Calculated properties

Calculations on SnSi2O6 (space group C222) with PBEsol (remark: doubtful: it includes the strain energy of another functional's geometry) yield an energy of mixing from SiO2 and SnO2 in the P6422 structure of -0.584 meV/atom.